Simulation summary

## orthorhombic Cd$_{3}$PSb [Pmm2], -1% isotropic strain within the (001) plane
PET-OMat-S (machine-learned potential) results
volume per atom: 27.7 A^3/atom